Computed values

NiSrGeN [P4/nmm] by DFT (r2SCAN) -> cell volume per atom 16.3 Å^3/atom
Ag5La [P6/mmm] by r2SCAN+D3(BJ) -> cell volume per atom 20.8 Å^3/atom
AuYBaTe3 [Cmcm] by hybrid DFT (HSE06) -> cell volume per atom 32.0 Å^3/atom
CuReV2As2 [Imma] by DFT-PBEsol -> cell volume per atom 14.2 Å^3/atom
NaYSe2 [P-3m1] by DFT (r2SCAN) -> cell volume per atom 25.9 Å^3/atom
SnCu2CdTe3Se [Cm] by DFT (r2SCAN) -> cell volume per atom 28.8 Å^3/atom
RhAgCu4 [F-43m] by vdW-DF-cx -> cell volume per atom 12.8 Å^3/atom
FeInF6 [P-1], -1.5% uniaxial strain along [11-20] by SevenNet-l3i5 (machine-learned potential) -> cell volume per atom 15.0 Å^3/atom
ordered CdS0.2Se0.8 [I-4m2] by Stillinger-Weber (force field) -> cell volume per atom 27.1 Å^3/atom
WNbSe4 [Cm] by rev-vdW-DF2 -> cell volume per atom 21.1 Å^3/atom
W3Al2Ta [P4/mmm] by DFT (LDA) -> cell volume per atom 15.3 Å^3/atom
Au3RbSi [R3m] by DFT (r2SCAN) -> cell volume per atom 23.4 Å^3/atom